{"formula": "a-InGaO (In:Ga = 1:5)", "case": "O atom (bonded to 1 In and 2 Ga; 3.32 Å from the defect) at an O vacancy (charge 0; the missing O was bonded to 3 Ga; nearest metals Ga at 1.5 Å, Ga at 1.8 Å, Ga at 2.1 Å, Ga at 3.2 Å and Ga at 3.5 Å)", "xc": "r2SCAN", "remark": "not checked against measurements; a learned potential made the glass; with the core hole its sign may differ", "initial-state contribution to the O 1s binding energy shift from the average over O atoms in the defect-free film [eV]": -0.32, "ΔE_B(O 1s, initial state) with respect to the same site in the defect-free cell [eV]": 0.00}
{"formula": "a-InZnO (In:Zn = 1:3)", "case": "O atom (bonded to 1 In and 3 Zn; 3.06 Å from the defect) at an O vacancy holding one H (charge +1; as H on metal; the missing O was bonded to 3 In and 1 Zn; nearest metals Zn at 2.0 Å, In at 2.1 Å, In at 2.2 Å, In at 2.7 Å and Zn at 2.8 Å)", "xc": "r2SCAN", "remark": "not checked against measurements; a learned potential made the glass; without the cell's charged background, about 0.2 eV higher per unit of positive charge; with the core hole its sign may differ", "initial-state contribution to the O 1s binding energy shift from the average over O atoms in the defect-free film [eV]": -0.35, "ΔE_B(O 1s, initial state) with respect to the same site in the defect-free cell [eV]": 0.01}
{"formula": "low-density a-InGaZnO4 (ρ = 5.53 g/cm³)", "case": "O atom (bonded to 2 Ga and 1 Zn; 3.79 Å from the defect) at interstitial H (charge +1; as a hydroxyl; nearest metals Zn at 2.4 Å, Ga at 2.6 Å, Ga at 2.6 Å, In at 3.1 Å and Zn at 3.2 Å)", "xc": "r2SCAN", "remark": "not checked against measurements; a learned potential made the glass; without the cell's charged background, about 0.2 eV higher per unit of positive charge; with the core hole its sign may differ", "initial-state contribution to the O 1s binding energy shift from the average over O atoms in the defect-free film [eV]": -0.21, "ΔE_B(O 1s, initial state) with respect to the same site in the defect-free cell [eV]": 0.19}
{"formula": "a-In2O3", "case": "O atom (bonded to 4 In; 3.16 Å from the defect) at an O vacancy holding one H (charge +1; as H on metal; the missing O was bonded to 3 In; nearest metals In at 1.9 Å, In at 2.0 Å, In at 2.9 Å, In at 3.6 Å and In at 3.7 Å)", "xc": "r2SCAN", "remark": "not checked against measurements; a learned potential made the glass; without the cell's charged background, about 0.2 eV higher per unit of positive charge; with the core hole its sign may differ", "initial-state contribution to the O 1s binding energy shift from the average over O atoms in the defect-free film [eV]": 0.06, "ΔE_B(O 1s, initial state) with respect to the same site in the defect-free cell [eV]": 0.10}
{"formula": "amorphous InGaZnO_x (In/Ga/Zn molar ratio 4/1/1)", "case": "O atom (bonded to 2 In and 1 Ga; 2.73 Å from the defect) at an O vacancy holding one H (charge -1; as H on metal; the missing O was bonded to 2 In and 1 Ga; nearest metals In at 1.7 Å, In at 1.8 Å, In at 2.1 Å, In at 3.0 Å and In at 3.6 Å)", "xc": "r2SCAN", "remark": "not checked against measurements; a learned potential made the glass; it may ionize in a larger cell; metals trap two of the electrons, and in HSE06 such forms are almost never as stable as charge +1; without the cell's charged background, about 0.2 eV higher per unit of positive charge; with the core hole its sign may differ", "initial-state contribution to the O 1s binding energy shift from the average over O atoms in the defect-free film [eV]": -0.09, "ΔE_B(O 1s, initial state) with respect to the same site in the defect-free cell [eV]": 0.20}
{"formula": "amorphous InGaZnO_x (In/Ga/Zn molar ratio 1/1/2)", "case": "O atom (bonded to 2 Ga and 1 Zn; 3.01 Å from the defect) at an O vacancy (charge 0; the missing O was bonded to 2 Ga and 1 Zn; nearest metals Ga at 1.5 Å, Ga at 1.8 Å, Ga at 3.2 Å, Zn at 3.3 Å and Zn at 3.4 Å)", "xc": "r2SCAN", "remark": "not checked against measurements; a learned potential made the glass; includes a lasting rearrangement of the glass; with the core hole its sign may differ", "initial-state contribution to the O 1s binding energy shift from the average over O atoms in the defect-free film [eV]": -0.28, "ΔE_B(O 1s, initial state) with respect to the same site in the defect-free cell [eV]": -0.04}
{"formula": "amorphous InGaZnO_x (In/Ga/Zn molar ratio 2/1/2)", "case": "O atom (bonded to 2 In and 2 Zn; 2.88 Å from the defect) at an O vacancy holding one H (charge +1; as H on metal; the missing O was bonded to 3 In and 1 Ga; nearest metals Ga at 1.8 Å, In at 2.4 Å, In at 2.5 Å, In at 2.5 Å and Ga at 3.6 Å)", "xc": "r2SCAN", "remark": "not checked against measurements; a learned potential made the glass; without the cell's charged background, about 0.2 eV higher per unit of positive charge; with the core hole its sign may differ", "initial-state contribution to the O 1s binding energy shift from the average over O atoms in the defect-free film [eV]": 0.23, "ΔE_B(O 1s, initial state) with respect to the same site in the defect-free cell [eV]": 0.08}
{"formula": "amorphous In-Ga-Zn oxide (In:Ga:Zn = 1:3:2)", "case": "O atom (bonded to 1 In, 1 Ga and 1 Zn; 3.69 Å from the defect) at an O vacancy (charge +2; the missing O was bonded to 1 In, 1 Ga and 1 Zn; nearest metals In at 2.4 Å, Zn at 2.4 Å, Ga at 3.2 Å, Ga at 3.3 Å and In at 3.4 Å)", "xc": "r2SCAN", "remark": "not checked against measurements; a learned potential made the glass; includes a lasting rearrangement of the glass; without the cell's charged background, about 0.2 eV higher per unit of positive charge; with the core hole its sign may differ", "initial-state contribution to the O 1s binding energy shift from the average over O atoms in the defect-free film [eV]": -0.04, "ΔE_B(O 1s, initial state) with respect to the same site in the defect-free cell [eV]": 0.15}